Nb3/Ag(111), lowest form found, unreacted with the surface by RPBE (remark: the same calculation in r2SCAN+rVV10 missed its lab check) → binding energy per atom relative to isolated adatoms (positive = bound) 1.99 eV, energy required to detach a single atom from the cluster onto the bare surface as an isolated adatom 2.76 eV, formation energy per atom relative to the bulk metal 2.25 eV, average binding energy per atom of the supported cluster, free-atom reference (positive = bound) 4.14 eV
gaseous iBu, name: isobutyl radical by binary-encounter-Bethe (BEB) theory on G0W0 levels//ωB97X-D3(BJ) (remark: not checked against measurements) → total electron-impact ionization cross section at 10 eV 0.152 Å², total electron-impact ionization cross section at 12 eV 0.345 Å², total electron-impact ionization cross section at 15 eV 1.42 Å², total electron-impact ionization cross section at 20 eV 4.10 Å², total electron-impact ionization cross section at 30 eV 8.08 Å², total electron-impact ionization cross section at 50 eV 11.2 Å²
molybdenum (Im-3m), cleavage through a sheet of interstitial He in the (100) plane, 2.52 He per nm² or 1 per 4 primitive cells of the plane, neutral cell, cut between atomic planes 1.58 Å apart by r²SCAN (remark: not checked against measurements; r2SCAN probably overstates the clean faces' magnetism) → relaxed ΔW_sep per He atom (bulk-to-surface E_seg, negative if embrittling) -5.36 eV, relative change in relaxed work of separation with respect to the pure crystal -31.8 %, relaxed work of separation W_sep (both surfaces combined) 4.64 J m⁻²
amorphous InGaZnO4 of low density (5.53 g/cm³), O atom (bonded to 1 In and 3 Zn; 3.05 Å from the defect) at two interstitial H from a split H2 (charge 0; as one H on metal and a hydroxyl; the metals nearest to either H are Zn at 1.7 Å, Zn at 1.7 Å, Zn at 2.3 Å, Ga at 2.4 Å and Ga at 2.6 Å) by LAK on r2SCAN geometries (remark: such values missed their lab check; a learned potential made the glass) → ¹⁷O NMR quadrupolar coupling parameter C_Q 2.52 MHz